Ta2ZrB4 (112) surface [Immm, orthorhombic] | RPBE (remark: on (112), O next to Ta, H to B and Ta) | RPBE energy barrier for H2O dissociation from the molecularly adsorbed state: 0.33 eV | E_TS for H2O dissociation in RPBE: -0.388 eV
MoTaB2 (111) surface [Amm2, orthorhombic] | RPBE (remark: on the TaB side of (111), O next to Ta, H to B and Ta) | RPBE energy barrier for H2O dissociation from the molecularly adsorbed state: 0.46 eV | E_TS for H2O dissociation in RPBE: -0.22 eV | RPBE dissociative adsorption energy of H2O (adjacent fragments): -1.55 eV
Hf8C4N3 (010) surface [C2/m, monoclinic] | RPBE (remark: on the Hf2CN side of (010), O next to Hf, H to C and Hf) | RPBE energy barrier for H2O dissociation from the molecularly adsorbed state: 0.06 eV | E_TS for H2O dissociation in RPBE: -0.332 eV